r2SCAN predicts that HfZrCN [R3m, #160] has a volume of 12.3 Å³ per atom.